We ran GGA-PBEsol on TiP (titanium phosphide) (space group I4_1md, #109) and found that its density of states within about 0.2 eV of the Fermi energy is 0.957 states/eV per atom, its mean carrier speed at the Fermi energy is 1.822 10⁵ m/s, its spin polarisation near the Fermi level is -3.59 % and its highest spin moment of any atom is 0.209 Bohr magnetons.

We ran DFT-LDA on Cr7Ni (space group Im-3m) and found that its density of states within about 0.2 eV of the Fermi energy is 1.125 states/eV per atom and its highest spin moment of any atom is 0.000 Bohr magnetons.